First-principles data

M-phase (P21/c) HfO2 (110) film with 12 layers of metal ions and vacuum on both sides, pristine surface
functional: r²SCAN+rVV10
remark: not checked against measurements
effective coordination number in cation layer 1 (counted from the surface, mean of both faces): 5.3
effective coordination number in cation layer 2 (counted from the surface, mean of both faces): 6.5
effective coordination number in cation layer 3 (counted from the surface, mean of both faces): 6.7
effective coordination number in cation layer 4 (counted from the surface, mean of both faces): 6.7
effective coordination number in cation layer 5 (counted from the surface, mean of both faces): 6.8
effective coordination number in cation layer 6 (counted from the surface, mean of both faces): 6.8

isolated slab with 8 metal-atom layers built from bulk ferroelectric Pca21 Hf0.5Zr0.5O2 in the (001) orientation, c-axis polarization, alternating hafnium and zirconium planes, uptake of 1 OH⁻ per 26 Å² on the positive face and as many H⁺ on the negative face
functional: r²SCAN+rVV10
remark: not checked against measurements
effective coordination number in cation layer 1 (counted from the polarization's positive face): 5.5
effective coordination number in cation layer 2 (counted from the polarization's positive face): 6.8
effective coordination number in cation layer 3 (counted from the polarization's positive face): 6.8
effective coordination number in cation layer 4 (counted from the polarization's positive face): 6.8
effective coordination number in cation layer 5 (counted from the polarization's positive face): 6.8
effective coordination number in cation layer 6 (counted from the polarization's positive face): 6.8

M-phase (P21/c) ZrO2 (010) film with 6 layers of metal ions and vacuum on both sides, 2 HF(ads) per side per cell, cell area 27 Å²
functional: r²SCAN+rVV10
remark: not checked against measurements
effective coordination number in cation layer 1 (counted from the surface, mean of both faces): 6.8
effective coordination number in cation layer 2 (counted from the surface, mean of both faces): 6.8
effective coordination number in cation layer 3 (counted from the surface, mean of both faces): 6.7

isolated slab of 4 cation layers cleaved from bulk rutile TiO2 (P42/mnm) along the (110) plane, 2 adsorbed NH3 per face in a 2×1 cell (38 Å²)
functional: r²SCAN+rVV10
remark: not checked against measurements
effective coordination number in cation layer 1 (counted from the surface, mean of both faces): 5.4
effective coordination number in cation layer 2 (counted from the surface, mean of both faces): 5.7